Simulation summary

crystal  symmetry  functional  mean plasma frequency [eV]
MgTi$_{4}$N$_{5}$  Immm  r²SCAN, from the Fermi surface  4.99
Y$_{4}$Bi$_{3}$Te  I4/mmm  r²SCAN+rVV10, from the Fermi surface  3.35
Pd$_{2}$AgAu  R3m  r²SCAN, from the Fermi surface  5.47
LiSrCu  Pnma  r²SCAN, from the Fermi surface  3.63